DFT results

At the PBEsol level, monoclinic Nb5TeSeS2 (Cm, No. 8) shows a mean atomic volume of 18.0 Å3/atom.
According to r²SCAN, tetragonal hafnium oxide(100) (P42/nmc, No. 137) (9.0 Å film) has an E_vac − E_VBM of 5.27 eV.
At the PBE+D3(BJ) level, a 2D form of trigonal HfSSe (P-3m1, No. 164) (3 layers) shows an E_vac − E_VBM of 5.69 eV.
According to PBE, the (001) surface of KF (Fm-3m) (8.1 Å film) has a calculated minimum vertical band gap of 5.131 eV. In the lab, bulk KF (rock salt, Fm-3m) shows a band gap of 10.8 eV (mostly low-temperature values).
According to PBEsol, rhombohedral Ta2BP(11-20) (R-3m, No. 166) (6.7 Å film) has a mean nearest-neighbour distance of 2.260 Å, an extent of the slab's atomic coordinates along the surface normal of 5.617 Å and a minimum interatomic distance of 2.156 Å.
At the PBEsol level, a neutral vacant iridium site in orthorhombic IrTiO4 (Cmmm, No. 65) (24-atom cell) shows an electronic DOS in a window of about ±0.4 eV centered on the Fermi energy of 0.510 states/eV per atom.
At the GFN1-xTB (tight binding) level, an aluminum dopant on a silicon site (site 1 of 5) in monoclinic SnSi5Ge5C (Pm, No. 6) (1 in 10) shows an electronic DOS in a window of about ±0.4 eV centered on the Fermi energy of 0.301 states/eV per atom.
According to r2SCAN+D3(BJ), tetragonal TeSe (P4/mmm, No. 123) (remark: doubtful: it includes the strain energy of another functional's geometry) has an enthalpy of mixing ΔH_mix with respect to pure Cmmm tellurium and Cmmm selenium of -14.00 meV/atom.
According to PBE, monoclinic TiWMoHfO8 (Pm, No. 6) has an electronic DOS in a window of about ±0.4 eV centered on the Fermi energy of 0.460 states/eV per atom, a spin polarization around the Fermi energy of 16.30 % and a maximum local spin moment of 1.093 μ_B.
According to r²SCAN, a (100) film of SnGe (about 11 Å thick) has a work function Φ of 4.39 eV.
According to PBEsol, tetragonal ditungsten boride(101) (I4/mcm, No. 140) (5.4 Å film) has an electronic DOS in a window of about ±0.2 eV centered on the Fermi energy of 0.735 states/eV per atom.
According to RPBE, orthorhombic CuNa2O2(010) (Immm, No. 71) (6.8 Å film) (remark: doubtful) has a surface energy γ of 0.68 J/m2.
According to PBEsol, a gold dopant on a magnesium site in rhombohedral SnFe2MgO6 (R3, No. 146) (1 in 4) has a net magnetic moment of the simulation cell (spin only) of 1 μ_B and a maximum local spin moment of 3.682 μ_B.
According to PBE, monoclinic Zn5SSe2Te2 (Cm, No. 8) has a mean atomic volume of 25.1 Å3/atom.
According to r²SCAN, substitutional nickel in bcc iron (1 in 32) (remark: doubtful: it includes the strain energy of another functional's geometry) has an energy of substitution of -0.62 eV.
At the PBEsol level, a 2D form of monoclinic SnTaTe4 (P2/m, No. 10) (2 layers) shows a work function Φ of 5.16 eV.
At the PW91 level, a 2D form of Al2Cl5F shows an E_vac − E_VBM of 7.56 eV.
According to TPSS, a neutral Ge vacancy (site 3 of 3) in Ge3Si3N8 (Pm) (28-atom cell) has a net magnetic moment of the simulation cell (spin only) of 4 μ_B and a maximum local spin moment of 0.708 μ_B.
At the PET-OMat-S (machine-learned potential) level, rhombohedral Ti3N2(0001) (R-3c, No. 167) (9.5 Å film) shows a surface energy γ of 2.61 J/m2.
At the PBE+D3 level, a neutral native sulfur interstitial in hexagonal SnSSe (P63mc, No. 186) (under +1.6% of biaxial strain in the (0001) plane (on the ordered crystal's own axes), 24-atom cell, from the pure elements) shows an energy of formation of 1.09 eV.
According to PBEsol, a neutral native arsenic interstitial in tetragonal ordered Fe2Sb0.5As0.5 (P4mm, No. 99) (24-atom cell) has a largest displacement magnitude among host-lattice atoms of 1.967 Å.
According to r²SCAN, a neutral vacant tungsten site in hexagonal WNbC2 (P-6m2, No. 187) (32-atom cell, from the pure elements) has an energy of formation of 2.37 eV.
According to PBEsol, trigonal In2CuAu (P-3m1, No. 164) has a mean atomic volume of 20.0 Å3/atom.
At the PBE+D3 level, rhombohedral In4Ga4Sb3AsBi4 (R3m, No. 160) shows a calculated energy band gap of 0.00 eV.